Computed values

Calculations on the (01-120) face of CdGa4P4S [R3m, No. 160] (S termination above CdGa4P4, from the bulk band edges) with HSE06 yield an E_vac − E_CBM of 3.51 eV.
Calculations on the (0 1 0) face of In2(C2O4)(SeO3)2·4H2O [P-1, No. 2] (H termination above O, from the bulk band edges) with HSE06 yield an E_vac − E_CBM of 2.38 eV.
With r2SCAN, we obtain for the (1 0 0) face of BaSO4 (barium sulfate) [Pnma, No. 62] (BaO termination above 3 O, from the bulk band edges) an E_vac − E_CBM of -1.23 eV.
Calculations on the (0 1 0) face of Zn2MnTe3 [Cc, No. 9] (Zn2Te2 termination above ZnMnTe2, from the bulk band edges) with HSE06 yield an E_vac − E_CBM of 3.17 eV.
With HSE06, we obtain for the (0 0 1) face of Cs3AsSe4 [Pnma, No. 62] (Cs termination above Se, 2 Se, As and 2 Cs, from the bulk band edges) an E_vac − E_CBM of 3.23 eV.
Calculations on the (10-11) face of Nb2Ru3Ge2 [R3m, No. 160] (half a plane of Ge termination above Ru, Nb, Ru, Ge and Ru, from the bulk band edges) with HSE06 yield an E_vac − E_CBM of 3.92 eV.
Calculations on the (110) surface of MnSc2O4 [Fd-3m] (ending in half a plane of O over half a plane of Sc, half a plane of O and MnScO2, from the bulk band edges) with HSE06 yield an E_vac − E_CBM of 1.72 eV.
Calculations on the (1 0 -2) face of Na3GaS3 [P2_1/c, No. 14] (Na termination above Na and 2 S, from the bulk band edges) with r2SCAN yield an E_vac − E_CBM of 1.12 eV.
Calculations on the (1 0 1) face of SrCu2O4 [I4_1/a, No. 88] (half a plane of Cu termination above Sr, from the bulk band edges) with HSE06 yield an E_vac − E_CBM of 3.22 eV.
Calculations on the (103) surface of Ag2MgSnSe4 [I-42m] (ending in Se over Sn, from the bulk band edges) with r²SCAN+rVV10 yield an E_vac − E_CBM of 5.16 eV.
In experiments on CdS (wurtzite, P63mc), the electron affinity is 4.73 eV. Calculations on the (10-10) face of CdS (cadmium sulphide) [P6_3mc, No. 186] (CdS termination above Cd2S2, from the bulk band edges) with r²SCAN+rVV10 yield an E_vac − E_CBM of 4.83 eV.
Calculations on the (1 0 0) face of Pr2SiO4(CN2) [P-1, No. 2] (N termination above Pr, from the bulk band edges) with r2SCAN (remark: 4f levels left out) yield an E_vac − E_CBM of 1.03 eV.
Calculations on the (0 0 1) face of In2ZrF6 [C2/m, No. 12] (In termination above 2 F, from the bulk band edges) with HSE06 yield an E_vac − E_CBM of 2.28 eV.
With r²SCAN+rVV10, we obtain for the (101) surface of CuInTeS [I212121] (ending in S over In, from the bulk band edges) an E_vac − E_CBM of 5.07 eV.
Calculations on the (1 1 0) face of rock-salt calcium sulphide (CaS termination above CaS, from the bulk band edges) with r2SCAN yield an E_vac − E_CBM of 2.32 eV.
Calculations on the (01-11) surface of GeSi7O16 [P3121] (ending in 3 O over O, from the bulk band edges) with r2SCAN yield an E_vac − E_CBM of 2.26 eV.
Calculations on the (-1 1 1) face of AuP10 [P-1, No. 2] (Au2P termination above 2 P, from the bulk band edges) with HSE06 yield an E_vac − E_CBM of 3.58 eV.
With HSE06, we obtain for the (001) surface of NiTi2O5 [Cmcm] (ending in O over TiO, from the bulk band edges) an E_vac − E_CBM of 3.57 eV.
With HSE06, we obtain for the (10-11) face of Ba3Ho4O9 [R32, No. 155] (O termination above O and Ba, from the bulk band edges) (remark: 4f levels left out) an E_vac − E_CBM of 0.72 eV.
With HSE06, we obtain for the (1 0 2) face of CuAuAl2Te4 [I-4, No. 82] (CuAuAl2Te3 termination above Te, from the bulk band edges) an E_vac − E_CBM of 3.76 eV.
Calculations on the (0 0 1) face of CaLaAl3O7 [P2_1, No. 4] (O termination above LaAlO, from the bulk band edges) with HSE06 yield an E_vac − E_CBM of 1.88 eV.
Calculations on the (1 1 0) face of ordered ZnTe0.75Se0.25 [P-43m, No. 215] (Zn2Te2 termination above Zn2TeSe, from the bulk band edges) with HSE06 yield an E_vac − E_CBM of 3.68 eV.
With r²SCAN+rVV10, we obtain for the (110) surface of La4N2Se3 [C2/c] (ending in Se over La, from the bulk band edges) an E_vac − E_CBM of 3.18 eV.
Calculations on the (01-12) face of Rb2SrCr2O8 [R-3m, No. 166] (O termination above Rb, from the bulk band edges) with r2SCAN yield an E_vac − E_CBM of 3.74 eV.